Compound & Symmetry & System & Functional & Remark & Result & measured \\
\hline
Sn4P3 & R-3m & - & PBE+D3 & - & formation energy per atom -0.03 eV atom⁻¹ & - \\
SnPbTe2 & R-3m & (11-20) surface, 9.0 Å film & DFT-PBE & doubtful: it includes the strain energy of another functional's geometry & surface formation energy 0.20 J m-2 & - \\
TiHf2CN2 & P3m1 & (11-20) surface, 6.3 Å film & DFT-r2SCAN & - & surface formation energy 3.28 J m-2 & - \\
ordered AlTe0.25Se0.25S0.5 & - & neutral Te monovacancy (VTe) in a sheet, 32-atom cell & LAK & - & calculated largest energy gap near the Fermi level 1.636 eV; calculated energy separation between the highest filled and lowest empty states 1.636 eV & - \\
Ga2Al3As4Sb & R3m & - & DFT-PBE & - & lowest ω_opt(Γ) (< 0 if imaginary) 38.05 cm^-1 & - \\
hexagonal GeO2 & - & - & HSE06@PBE & - & calculated bandgap energy 5.03 eV & band gap = 6.6 eV (hexagonal, quartz type) \\
HfMoP2 & Imm2 & (010) surface, 6.8 Å film & DFT-PBE & - & electronic DOS g(EF) 0.774 states/eV per atom & - \\
Ni3FeB2 & Fmm2 & - & DFT-PBE & - & magnetic moment 0.35 μB per atom & - \\
Bi4Pt4ScY3 & P-43m & - & PET-OMat-S (machine-learned potential) & - & B0 90 GPa & - \\
AuTl2 & I4/mcm & (101) surface, 6.8 Å film & optB88-vdW & doubtful: it includes the strain energy of another functional's geometry & surface formation energy 0.57 J m-2 & - \\
Ti2AlKO6 & Amm2 & (110) surface, 4.3 Å film & DFT-PBEsol & - & ionisation energy 6.32 eV & - \\
SnSi2CGe2 & Imm2 & - & PET-OMat-S (machine-learned potential) & - & lowest ω_opt(Γ) (< 0 if imaginary) 102.1 cm^-1 & - \\
B1 ZnO & - & - & PBE+U & - & calculated largest energy gap near the Fermi level 2.238 eV; calculated energy separation between the highest filled and lowest empty states 2.238 eV & ZnO (P63mc): band gap = 3.2 eV (bulk) \\
Sn3Se4S2 & P-1 & freestanding sheet, 2 layers & r2SCAN+D3(BJ) & - & ionisation energy 6.50 eV & - \\
2H-WSe2 & P63/mmc & S substituting for Se (SSe), 1 in 16 & rVV10 & doubtful: it includes the strain energy of another functional's geometry & substitutional energy -0.66 eV & - \\
NiPtGe2 & Pmc21 & - & DFT-PBE & - & density of states within about 0.2 eV of the Fermi energy 0.285 states/eV per atom & - \\